1. Nb6PdHg (space group Pm-3): DFT-LDA net magnetization 0.00 μ_B/atom
2. ZnSi(BO$_{3}$)$_{2}$ (space group R$\bar{3}$): HSE06 hybrid DFT cell volume per atom 8.2 Å3/atom